First-principles data

At the r²SCAN+rVV10 level, the reaction O-H* + SiH2Cl2 → O-SiH2Cl* + HCl on amorphous Al2O3 surface bearing 7.2 OH groups per nm² (1.11 nm² cell) (remark: this method missed its lab check on barriers; a lower path may exist; an adduct forms first, over the path's highest saddle; one patch of a glass that a learned potential made; the saddle covers only part of the step; the slab has a lower form) shows a transition-state energy of an earlier step on adsorption (relative to the separated reactants) of -0.42 eV.